HISS gives a sheet of H3CdSI3 (P1) (4 layers) (remark: doubtful) an ionization potential (IP) of 5.2 eV. r2SCAN-L predicts that the (010) surface of Ba2CaF6 (Immm) (11.9 Å film) has an ionization potential (IP) of 6.4 eV. HISS predicts that the point defect Tl_I⁰ in a sheet of TlAcI (24-atom cell) has an ionization potential (IP) of 4.1 eV. mTASK predicts that a nanosheet of WSSe (Pnnm) (2 layers) has an ionization potential (IP) of 5.1 eV. r2SCAN+rVV10 predicts that the (100) face of ordered Sn₀.₂₅Si₀.₇₅ (Pmmn) (12.1 Å film, hydrogen-capped) has an ionization potential (IP) of 4.8 eV. vdW-DF predicts that the (110) face of ordered Sr₀.₈Ca₀.₂O (I4/m) (22.6 Å film) has an ionization potential (IP) of 3.0 eV. GGA-PBEsol predicts that a nanosheet of NiS₂ has an ionization potential (IP) of 5.3 eV. LDA predicts that a nanosheet of ordered Sb₂S₀.₅Te₂.₅ (Cm) (1 layer) (remark: doubtful) has an ionization potential (IP) of 5.1 eV. GGA-PBEsol predicts that the (010) face of ordered In₀.₂₅Al₀.₇₅P (Cm) (3.9 Å film) has an ionization potential (IP) of 5.9 eV. LDA gives a nanosheet of LaHBr₂ (P6₃/mmc) (3 layers) an ionization potential (IP) of 7.2 eV. GGA-PBEsol predicts that the (10-10) face of beta1-UK₂F₆ (11.3 Å film) has an ionization potential (IP) of 2.8 eV. r2SCAN+SOC gives the (001) face of cubic Zr₂C (4.7 Å film) an ionization potential (IP) of 3.5 eV.